Simulation summary

Compound, Space group, Method, Result
Al₃Pd₂Ca, "P6/mmm, no. 191", r2SCAN, (ρλ)_max (worst transport axis) 11.7 ×10⁻¹⁶ Ω m²
V3TeI4Cl3, Cm, r²SCAN+U+rVV10, V 3d electron count per atom (filled states) 3.6; DOS-weighted average of E − E_VBM over occupied V 3d states -1.91 eV; Te 5s electron count per atom (filled states) 1.9; DOS-weighted average of E − E_VBM over occupied Te 5s states -10.69 eV; Te 5p electron count per atom (filled states) 4.3; DOS-weighted average of E − E_VBM over occupied Te 5p states -2.12 eV